DFT results

crystal & case & functional & remark & length of the I–Hf bond formed in the reaction, in the product geometry [Å] \\
\hline
chlorine-terminated m-HfO2(-111) with a Cl surface density of 9.2 nm⁻² & ligand transfer Cl* + HI → I* + HCl, which hands I to a top Hf atom (originally bonded to 4 O and 3 Cl), cell area 1.31 nm² & r²SCAN+rVV10 & a far lower form of the product probably exists; includes the strain of a crowded layer; the product has a lower form & 3.06 \\